DFT results

We ran ωB97X-D3(BJ) on the gas-phase ligand exchange Ru(Me-amd)2(CO)2 + AlH3 → RuH(Me-amd)(CO)2 + AlH2(Me-amd) (Me-amd: N,N'-dimethylacetamidinate) and found that its entropy of the singlet transition state for step 1 of 2 relative to the separated reactants at 298 K and 1 bar is -188.8 J/(mol K) and its zero-point correction to the barrier measured from the separated reactants for step 1 of 2 on the singlet pathway is 13.3 kJ mol⁻¹.
We ran ωB97X-D3(BJ) on the gas-phase oxidative addition WCp2 + CH4 → WH(CH3)Cp2 and found that its entropy of the singlet transition state for step 2 of 2 relative to the separated reactants at 298 K and 1 bar is -169.5 J/(mol K) and its zero-point correction to the barrier measured from the separated reactants for step 2 of 2 on the singlet pathway is 5.6 kJ mol⁻¹.
We ran ωB97X-D3(BJ) on the gas-phase reaction Si(OCH3)3(CH2CH2CH3) + Si(NH2)4 → Si(NH2)(OCH3)2(CH2CH2CH3) + Si(NH2)3(OCH3) (second reactant: a molecular model of an amino group; surface modeled: silicon nitride) and found that its entropy of the singlet transition state for step 2 of 2 relative to the separated reactants at 298 K and 1 bar is -203.0 J/(mol K) and its zero-point correction to the barrier measured from the separated reactants for step 2 of 2 on the singlet pathway is 8.5 kJ mol⁻¹.
We ran ωB97X-D3(BJ) on the gas-phase ligand exchange Nb((CH3)3CN)(N(CH3)2)3 + AlH3 → NbH((CH3)3CN)(N(CH3)2)2 + AlH2(N(CH3)2) and found that its entropy of the singlet transition state for step 2 of 2 relative to the separated reactants at 298 K and 1 bar is -178.6 J/(mol K) and its zero-point correction to the barrier measured from the separated reactants for step 2 of 2 on the singlet pathway is 15.8 kJ mol⁻¹.
We ran ωB97X-D3(BJ) on the gas-phase oxidative addition Ru(chd)(CO)2 + HCl → RuH(chd)Cl(CO)2 (chd: 1,3-cyclohexadiene) and found that its entropy of the singlet transition state for step 1 of 2 relative to the separated reactants at 298 K and 1 bar is -139.3 J/(mol K) and its zero-point correction to the barrier measured from the separated reactants for step 1 of 2 on the singlet pathway is 2.8 kJ mol⁻¹.
We ran ωB97X-D3(BJ) on the gas-phase ligand exchange Ir(EtCp)(cod) + Al(CH3)3 → Ir(CH3)(cod) + Al(EtCp)(CH3)2 (cod: 1,5-cyclooctadiene) and found that its entropy of the singlet transition state for step 1 of 2 relative to the separated reactants at 298 K and 1 bar is -209.9 J/(mol K) and its zero-point correction to the barrier measured from the separated reactants for step 1 of 2 on the singlet pathway is 5.6 kJ mol⁻¹.
We ran ωB97X-D3(BJ) on the gas-phase ligand exchange Pt(MeCp)(CH3)3 + AlH(CH3)2 → PtH(MeCp)(CH3)2 + Al(CH3)3 and found that its entropy of the singlet transition state for step 1 of 2 relative to the separated reactants at 298 K and 1 bar is -210.5 J/(mol K) and its zero-point correction to the barrier measured from the separated reactants for step 1 of 2 on the singlet pathway is 8.9 kJ mol⁻¹.
When the vapor-phase conversion of VOCl$_3$ and BH$_3$ into VH(O)Cl$_2$ and BH$_2$Cl by exchange of ligands is calculated with ωB97X-D3(BJ), the entropy of the singlet transition state for step 1 of 2 relative to the separated reactants at 298 K and 1 bar is -145.9 J/(mol K) and the zero-point correction to the barrier measured from the separated reactants for step 1 of 2 on the singlet pathway is 12.7 kJ mol⁻¹.
When the gas-phase abstraction pathway from CoCl$_2$ + SiH$_3$ to CoCl + SiH$_3$Cl is calculated with ωB97X-D3(BJ), the transition-state entropy at 298 K and 1 bar (relative to the separated reactants, triplet path) is -144.1 J/(mol K) and the zero-point contribution to the transition-state enthalpy (relative to the separated reactants, triplet path) is 10.6 kJ/mol.
We ran ωB97X-D3(BJ) on the vapor-phase conversion of SiBr$_4$ and AlH(CH$_3$)$_2$ into SiHBr$_3$ and Al(CH$_3$)$_2$Br by exchange of ligands and found that its entropy of the singlet transition state for step 1 of 2 relative to the separated reactants at 298 K and 1 bar is -170.8 J/(mol K) and its zero-point correction to the barrier measured from the separated reactants for step 1 of 2 on the singlet pathway is 6.1 kJ mol⁻¹.
We ran ωB97X-D3(BJ) on the vapor-phase conversion of SiF$_4$ and Al(CH$_3$)$_2$Cl into SiClF$_3$ and Al(CH$_3$)$_2$F by exchange of ligands and found that its entropy of the singlet transition state for step 2 of 2 relative to the separated reactants at 298 K and 1 bar is -157.5 J/(mol K) and its zero-point correction to the barrier measured from the separated reactants for step 2 of 2 on the singlet pathway is 2.2 kJ mol⁻¹.
We ran ωB97X-D3(BJ) on the gas-phase oxidative addition Pt(PF3)3 + H2 → PtH2(PF3)3 and found that its entropy of the singlet transition state for step 2 of 2 relative to the separated reactants at 298 K and 1 bar is -103.9 J/(mol K) and its zero-point correction to the barrier measured from the separated reactants for step 2 of 2 on the singlet pathway is 7.3 kJ mol⁻¹.
When the gas-phase silylation Ir(acac)(CO)2 + SiHCl3 → Ir(SiCl3)(CO)2 + Hacac (Hacac: acetylacetone (enol), acac: acetylacetonate) is calculated with ωB97X-D3(BJ), the entropy of the singlet transition state for step 1 of 2 relative to the separated reactants at 298 K and 1 bar is -175.0 J/(mol K) and the zero-point correction to the barrier measured from the separated reactants for step 1 of 2 on the singlet pathway is -1.6 kJ mol⁻¹.
When the gas-phase ligand exchange Hf(N(CH3)2)4 + BH3 → HfH(N(CH3)2)3 + BH2N(CH3)2 is calculated with ωB97X-D3(BJ), the entropy of the singlet transition state for step 2 of 2 relative to the separated reactants at 298 K and 1 bar is -173.6 J/(mol K) and the zero-point correction to the barrier measured from the separated reactants for step 2 of 2 on the singlet pathway is 21.4 kJ mol⁻¹.
When the gas-phase addition WOCl4 + BH3 → WH(BH2O)Cl4 is calculated with ωB97X-D3(BJ), the entropy of the singlet transition state for step 2 of 2 relative to the separated reactants at 298 K and 1 bar is -135.3 J/(mol K) and the zero-point correction to the barrier measured from the separated reactants for step 2 of 2 on the singlet pathway is 9.5 kJ mol⁻¹.
When the gas-phase protolysis Ru(EtCp)(dmpd) + HCl → Ru(EtCp)Cl + Hdmpd (Hdmpd: 2,4-dimethyl-1,3-pentadiene, dmpd: 2,4-dimethylpentadienyl) is calculated with ωB97X-D3(BJ), the entropy of the singlet transition state for step 2 of 2 relative to the separated reactants at 298 K and 1 bar is -148.2 J/(mol K) and the zero-point correction to the barrier measured from the separated reactants for step 2 of 2 on the singlet pathway is 12.1 kJ mol⁻¹.
When the gas-phase protolysis Ru(CH3)Cp(CO)2 + HCl → RuCpCl(CO)2 + CH4 is calculated with ωB97X-D3(BJ), the entropy of the singlet transition state for step 1 of 2 relative to the separated reactants at 298 K and 1 bar is -137.2 J/(mol K) and the zero-point correction to the barrier measured from the separated reactants for step 1 of 2 on the singlet pathway is -1.4 kJ mol⁻¹.
We ran ωB97X-D3(BJ) on the homogeneous gas reaction MoOCl$_3$ + SiCl$_2$ → MoO(SiCl$_3$)Cl$_2$ (bond insertion) and found that its transition-state entropy at 298 K and 1 bar (relative to the separated reactants, doublet path, step 2 of 2) is -190.1 J/(mol K) and its zero-point contribution to the transition-state enthalpy (relative to the separated reactants, doublet path, step 2 of 2) is 5.7 kJ/mol.
We ran ωB97X-D3(BJ) on the gas-phase ligand exchange Pt(acac)2 + SiH2Cl2 → Pt(acac)Cl + SiH2ClOC(CH3)(CHC(CH3)(O)) (acac: acetylacetonate) and found that its entropy of the singlet transition state for step 2 of 2 relative to the separated reactants at 298 K and 1 bar is -173.5 J/(mol K) and its zero-point correction to the barrier measured from the separated reactants for step 2 of 2 on the singlet pathway is 2.4 kJ mol⁻¹.
When the gas-phase reaction CoCp(CO)2 + Si(CH3)(OSiH3)3 → Co(CH3)(CO)2 + Si(OSiH3)3(cyclo[CHCHCHCHCH]) (second reactant: a molecular model of a methyl; surface modeled: a low-k organosilicate) is calculated with ωB97X-D3(BJ), the entropy of the singlet transition state for step 2 of 2 relative to the separated reactants at 298 K and 1 bar is -215.8 J/(mol K) and the zero-point correction to the barrier measured from the separated reactants for step 2 of 2 on the singlet pathway is -0.5 kJ mol⁻¹.
When the vapor-phase conversion of MoF$_6$ and AlH$_3$ into MoHF$_5$ and AlH$_2$F by exchange of ligands is calculated with ωB97X-D3(BJ), the entropy of the singlet transition state for step 2 of 2 relative to the separated reactants at 298 K and 1 bar is -137.9 J/(mol K) and the zero-point correction to the barrier measured from the separated reactants for step 2 of 2 on the singlet pathway is 14.5 kJ mol⁻¹.
We ran ωB97X-D3(BJ) on the vapor-phase conversion of Ni(PF$_3$)$_3$ into NiHI(PF$_3$)$_3$ via HI oxidative addition and found that its entropy of the singlet transition state for step 2 of 2 relative to the separated reactants at 298 K and 1 bar is -152.3 J/(mol K) and its zero-point correction to the barrier measured from the separated reactants for step 2 of 2 on the singlet pathway is 4.4 kJ mol⁻¹.
When the oxidative addition Mo(CO)5(g) + SiH4(g) → MoH(SiH3)(CO)5(g) is calculated with ωB97X-D3(BJ), the entropy of the singlet transition state for step 2 of 2 relative to the separated reactants at 298 K and 1 bar is -141.8 J/(mol K) and the zero-point correction to the barrier measured from the separated reactants for step 2 of 2 on the singlet pathway is 2.5 kJ mol⁻¹.
When the gas-phase ligand exchange TaBr5 + AlH3 → TaHBr4 + AlH2Br is calculated with ωB97X-D3(BJ), the entropy of the singlet transition state for step 2 of 2 relative to the separated reactants at 298 K and 1 bar is -152.3 J/(mol K) and the zero-point correction to the barrier measured from the separated reactants for step 2 of 2 on the singlet pathway is 12.7 kJ mol⁻¹.